Computed values

HSE06 hybrid DFT predicts that monoclinic Ag2HgS3SeSi (Cm) has a calculated bandgap energy of 1.4 eV.
GGA-PBEsol predicts that cubic AgBaH6Ir (F-43m) has a calculated bandgap energy of 3.0 eV.
r2SCAN meta-GGA predicts that monoclinic InLi4Rh (P21/m) has a calculated bandgap energy of 0.0 eV.
HSE06 hybrid DFT gives orthorhombic Ga2O8V3 (Cmce) a calculated bandgap energy of 0.9 eV.
HSE06 hybrid DFT gives Ca3Ga2O6 (P21/c) a calculated bandgap energy of 4.8 eV.
HSE06 hybrid DFT gives rhombohedral arsenous acid (R3) a calculated bandgap energy of 6.4 eV.
r2SCAN meta-GGA gives trigonal HgPo3Pt2 (P-3m1) a calculated bandgap energy of 0.0 eV.
HSE06 hybrid DFT gives orthorhombic Ga6O14Sr5 (Cmc21) a calculated bandgap energy of 4.7 eV.